Compound & Space group & System & Theory & Volume [Å3/atom] \\
\hline
rhombohedral ordered Cd0.5Zn0.5O & R3m & +1% biaxial strain in the (0001) plane & PET-OMat-S (machine-learned potential) & 15 \\
CoAg & Cmmm & - & EAM (force field) & 14 \\